DFT results

According to GGA-PBEsol, In2AlPSbAs (Pm) has an In2AlPAs2–In2AlPSb2 mixing energy (Pm endmembers as reference) of 3.950 meV atom⁻¹.